formula, system, theory, remark, bond length Mo-H [Å], shortest bond length Mo-Mo [Å], longest bond length Mo-Mo [Å], bond length Mo-C (to the adsorbate) [Å]
bare Mo(110), "surface Mo atom (bonded to H and 10 Mo, and to C of the adsorbate; 0.1 Å above the adsorbate-free surface's top heavy atom) beside intact adsorbed AlHMe2, coverage 0.89 per nm²", r²SCAN+rVV10, "partly dissociated, with a bond stretched by over 18%; at best metastable, as a reacted form is lower", 2.05, 2.67, 3.17, 2.54